ωB97X-D3(BJ) predicts that gaseous MoO2F⁺ (singlet, cation of: fluorodioxomolybdenum) has a distance from the molybdenum centre to a ligand oxygen atom of 1.631 Å, an internuclear separation R(Mo–F) of 1.804 Å, a ∠F–Mo–O of 111 deg and a bond angle ∠(O–Mo–O) of 104 deg.

ωB97X-D3(BJ) predicts that gaseous Mo(acac)2⁺ (quartet, cation of: bis(acetylacetonato)molybdenum) has a distance from the molybdenum centre to a ligand oxygen atom of 1.987 Å, an O-Mo-O bond angle (min.) of 85 deg and a maximum bond angle θ(O-Mo-O) of 123 deg.

ωB97X-D3(BJ) gives gaseous MoOCl(NMe2)⁻ (doublet, anion of: chloro(dimethylamido)oxomolybdenum) an internuclear separation R(Mo–O) of 1.681 Å, an internuclear separation R(Mo–Cl) of 2.358 Å, an internuclear separation R(Mo–N) of 2.000 Å, a ∠Cl–Mo–N of 119 deg, a ∠Cl–Mo–O of 123 deg and a ∠N–Mo–O of 118 deg.

ωB97X-V gives the reactant complex of the gas-phase ligand exchange MoO2(acac)2 + AlH3 → MoH(O)2(acac) + AlH2(acac) (singlet; acac: acetylacetonate) a molybdenum–oxygen distance for the bond that the reaction cleaves of 1.95 Å, a MBO(Mo–O) for the bond broken during the reaction of 1.12, an aluminum–hydrogen distance for the bond that the reaction cleaves of 1.61 Å, a MBO(Al–H) for the bond broken during the reaction of 0.92, a Mo-H bond distance (bond that forms during the reaction) of 3.81 Å and a bond order (Mayer) of the Mo–H bond formed on going from reactants to products of 0.02.

ωB97X-D3(BJ) predicts that the gas-phase reaction MoO2Br2 + HOSiH2OSiH2OH → MoO2(OSiH2OSiH2OH)Br + HBr (second reactant: a molecular model of a pair of neighbouring silanols; surface modeled: silica) (remark: the new group bends back onto the metal, which a surface may not allow) has a Mo-O bond length in the first product (bond formed by the reaction) of 1.87 Å, a Mayer's bond order for the new molybdenum-oxygen bond in the first-listed product of 0.84, a H-O bond length in the first product (bond formed by the reaction) of 0.96 Å, a Mayer's bond order for the new hydrogen-oxygen bond in the first-listed product of 0.92 and a q_Hirshfeld(Mo) in product 1 of 0.92 e.

B3LYP-D4/C-PCM predicts that the second intermediate species formed as HCl splits the molybdenum–oxygen bond of MoO2(OH)-OMoO2OH (a cluster mimicking MoO3) in aqueous solution (3 further explicit waters, etchant at 1 mol/L, its parts already together, a path on which the metal first binds the new group; at this point: with the bond whole and a new group other than water on the metal) has an internuclear distance of the scissile Mo–O bond to the leaving group of 2.050 Å, a molybdenum–chlorine distance in the new bond of 2.360 Å and an angle between the newly formed bond and the leaving-group bond of 156 deg.

ωB97X-D3(BJ) predicts that gaseous MoO(Me-amd)⁺ (singlet, cation of: (N,N'-dimethylacetamidinato)oxomolybdenum) has an internuclear separation R(Mo–O) of 1.624 Å, a distance from the molybdenum centre to a ligand nitrogen atom of 2.012 Å, a bond angle ∠(N–Mo–N) of 65 deg, a N-Mo-O bond angle (min.) of 113 deg and a maximum N-Mo-O angle of 114 deg.

B3LYP-D4/C-PCM predicts that the second transition state in the aqueous cleavage of the Mo-O bond of MoO2(OH)-OMoO2OH (a cluster model of MoO3) by HO2⁻ (keeping its O-O bond) (3 further explicit waters, etchant at 1 mol/L, a path on which the metal first binds the new group; at this point: H transfer) has an internuclear distance of the scissile Mo–O bond to the leaving group of 1.968 Å and a magnitude of the imaginary vibrational frequency of 87 cm-1.

B3LYP-D4/C-PCM gives the first intermediate in the aqueous cleavage of the Mo-O bond of MoO2(OH)-OMoO2OH (a cluster model of MoO3) by HF with H3O⁺ (3 further explicit waters, etchant at 1 mol/L, its parts already together, a path on which the metal first binds the new group; at this point: with the bond whole and a new group other than water on the metal) an internuclear distance of the scissile Mo–O bond to the leaving group of 1.915 Å, a molybdenum–fluorine distance in the new bond of 1.946 Å and an angle between the newly formed bond and the leaving-group bond of 152 deg.

ωB97X-D3(BJ) gives the gas-phase reaction MoOF4 + HOSiH2OSiH2OH → MoO(OSiH2OSiH2OH)F3 + HF (second reactant: a molecular model of a pair of neighbouring silanols; surface modeled: silica) (remark: the new group bends back onto the metal, which a surface may not allow) a Mo-O bond length in the first product (bond formed by the reaction) of 1.85 Å, a Mayer's bond order for the new molybdenum-oxygen bond in the first-listed product of 0.96 and a q_Hirshfeld(Mo) in product 1 of 1.05 e.

ωB97X-D3(BJ) gives gaseous MoOF4 (name: tetrafluorooxomolybdenum) an internuclear separation R(Mo–O) of 1.632 Å, a distance from the molybdenum centre to a ligand fluorine atom of 1.835 Å, a F-Mo-F bond angle (min.) of 86 deg, a maximum bond angle θ(F-Mo-F) of 149 deg and a ∠F–Mo–O of 105 deg.

ωB97X-D3(BJ) predicts that gaseous MoO2(NH2) (name: amidodioxomolybdenum) has a distance from the molybdenum centre to a ligand oxygen atom of 1.683 Å, an internuclear separation R(Mo–N) of 1.933 Å, a ∠N–Mo–O of 119 deg and a bond angle ∠(O–Mo–O) of 116 deg.

B3LYP-D4/C-PCM gives the second intermediate in the aqueous cleavage of the Mo-O bond of MoO2(OH)-OMoO2OH (a cluster model of MoO3) by H2O2 (keeping its O-O bond) (3 further explicit waters, etchant at 1 mol/L, a path on which the metal first binds the new group; at this point: with the bond whole and a new group other than water on the metal) an internuclear distance of the scissile Mo–O bond to the leaving group of 1.900 Å.

PBE0-D3(BJ) gives gaseous MoO2Cl2(SMe2) a Mo-L bond length (L bound through O) of 1.673 Å, a d_min(Mo-Cl), central atom to ligand of 2.279 Å, a longest Mo–Cl distance from central atom to ligand of 2.333 Å, a Mo-L bond length (L bound through S) of 2.644 Å, an intrinsic atomic orbital partial charge on the central molybdenum of 1.53 e and a Bader partial charge on the Mo centre of 2.47 e.